formula; space group; system; method; remark; result
tetragonal FHoS(100) surface; No. 129; 7.5 Å thick; GGA-PBEsol; -; "avg. NN distance r_NN 2.389 Å; slab thickness d between the centres of the outermost atoms 7.181 Å; smallest interatomic separation 2.192 Å"
orthorhombic barium strontium germanide (BaSrGe3); No. 63; (001) slab, 10.5 Å thick; r²SCAN; -; "avg. NN distance r_NN 2.867 Å; slab thickness d between the centres of the outermost atoms 9.036 Å; smallest interatomic separation 2.445 Å"
tetragonal cesium ruthenium arsenide (CsRu2As2); No. 139; (101) slab, 7.7 Å thick; r²SCAN; -; "avg. NN distance r_NN 2.646 Å; slab thickness d between the centres of the outermost atoms 6.500 Å; smallest interatomic separation 2.355 Å"
monoclinic intermetallic SrY2Ni4Ga2(010) surface; No. 12; 8.1 Å thick; r²SCAN; -; "avg. NN distance r_NN 2.509 Å; slab thickness d between the centres of the outermost atoms 6.969 Å; smallest interatomic separation 2.333 Å"
Ti4RuAg; P4/mmm; (110) surface, 8.5 Å film; r²SCAN; -; "avg. NN distance r_NN 2.652 Å; slab thickness d between the centres of the outermost atoms 6.327 Å; smallest interatomic separation 2.525 Å"
hexagonal potassium silver gold telluride (K2AgAuTe2); No. 187; (11-20) slab, 4.7 Å thick; r²SCAN; -; "avg. NN distance r_NN 2.812 Å; slab thickness d between the centres of the outermost atoms 3.147 Å; smallest interatomic separation 2.594 Å"
tetragonal intermetallic Mn4FeNi5(101) surface; No. 123; 10.7 Å thick; r²SCAN; -; "avg. NN distance r_NN 2.461 Å; slab thickness d between the centres of the outermost atoms 10.79 Å; smallest interatomic separation 2.402 Å"
Mg6Ga2N; Fm-3m; (111) surface, 9.9 Å film; r²SCAN; -; "avg. NN distance r_NN 2.316 Å; slab thickness d between the centres of the outermost atoms 7.561 Å; smallest interatomic separation 2.111 Å"
orthorhombic intermetallic BaRh2In5(010) surface; No. 71; 15.6 Å thick; r²SCAN; -; "avg. NN distance r_NN 2.748 Å; slab thickness d between the centres of the outermost atoms 14.56 Å; smallest interatomic separation 2.559 Å"
hexagonal intermetallic La3Rh2PtSn3(10-10) surface; No. 189; 6.5 Å thick; r²SCAN; -; "avg. NN distance r_NN 2.809 Å; slab thickness d between the centres of the outermost atoms 5.180 Å; smallest interatomic separation 2.660 Å"
hexagonal intermetallic ScZr3In3(0001) surface; No. 176; 9.8 Å thick; r²SCAN; -; "avg. NN distance r_NN 3.017 Å; slab thickness d between the centres of the outermost atoms 7.593 Å; smallest interatomic separation 2.960 Å"
β-strontium cyanamide(11-20) surface; -; 3.9 Å thick; HSE; -; "avg. NN distance r_NN 1.530 Å; slab thickness d between the centres of the outermost atoms 1.993 Å; smallest interatomic separation 1.222 Å"
orthorhombic palladium telluride (Pd4Te); No. 43; (010) slab, 13.2 Å thick; GGA-PBEsol; -; "avg. NN distance r_NN 2.580 Å; slab thickness d between the centres of the outermost atoms 12.03 Å; smallest interatomic separation 2.556 Å"
MgYAl; -; (10-10) film, about 9 Å thick, with Lu for the outermost Y; GGA-PBEsol; -; "avg. NN distance r_NN 2.945 Å; distance between the outermost atomic planes 7.348 Å; nearest-neighbor distance between a substituted site and the rest of the film 2.893 Å"
namansilite (MnNaO6Si2); -; (001) slab, 10.4 Å thick; r²SCAN; -; "avg. NN distance r_NN 1.685 Å; slab thickness d between the centres of the outermost atoms 10.05 Å; smallest interatomic separation 1.558 Å"
In2AlSb3; Pmmn; (100) surface, 5.0 Å film; GGA-PBEsol; -; "avg. NN distance r_NN 2.909 Å; slab thickness d between the centres of the outermost atoms 3.971 Å; smallest interatomic separation 2.860 Å"
MgAuSb; F-43m; (110) surface, 9.1 Å film; r²SCAN; -; "avg. NN distance r_NN 2.725 Å; slab thickness d between the centres of the outermost atoms 7.189 Å; smallest interatomic separation 2.621 Å"
CuSO4; P21/m; sheet, 2 layers; r2SCAN+D3(BJ); not the ground state; "avg. NN distance r_NN 1.565 Å; distance between the outermost atomic planes 7.690 Å; mean interlayer distance 4.708 Å"
tetragonal intermetallic SrRh2Sn2(100) surface; No. 139; 6.6 Å thick; r²SCAN; -; "avg. NN distance r_NN 2.721 Å; slab thickness d between the centres of the outermost atoms 4.721 Å; smallest interatomic separation 2.508 Å"
hexagonal rubidium potassium arsenide (Rb2KAs); No. 194; (0001) slab, 10.7 Å thick; HSE; -; "avg. NN distance r_NN 3.539 Å; slab thickness d between the centres of the outermost atoms 9.173 Å; smallest interatomic separation 3.413 Å"
cubic rhodium platinum germanide (RhPtGe); No. 216; (110) slab, 10.1 Å thick; r²SCAN; -; "avg. NN distance r_NN 2.461 Å; slab thickness d between the centres of the outermost atoms 8.231 Å; smallest interatomic separation 2.412 Å"
monoclinic scandium osmium chloride (Sc4OsCl4); No. 15; (110) slab, 15.9 Å thick; r²SCAN; -; "avg. NN distance r_NN 2.668 Å; slab thickness d between the centres of the outermost atoms 14.85 Å; smallest interatomic separation 2.617 Å"
Hf2Co4Ga3; C2/m; (010) surface, 4.3 Å film; GGA-PBEsol; -; "avg. NN distance r_NN 2.417 Å; slab thickness d between the centres of the outermost atoms 2.413 Å; smallest interatomic separation 2.406 Å"
MgHf4Zn5; P4/mmm; (110) surface, 4.6 Å film; r²SCAN; -; "avg. NN distance r_NN 2.779 Å; slab thickness d between the centres of the outermost atoms 2.893 Å; smallest interatomic separation 2.750 Å"